{"formula": "Mn5Fe5Si2C2", "sg": "Cmcm", "case": "57Fe Mössbauer spectrum", "xc": "r2SCAN meta-GGA", "average Mössbauer isomer shift with respect to α-iron [mm/s]": 0.13}
{"formula": "monoclinic FeAs4", "sg": "C2/c", "case": "57Fe Mössbauer parameters", "xc": "r2SCAN meta-GGA", "average Mössbauer isomer shift with respect to α-iron [mm/s]": 0.29}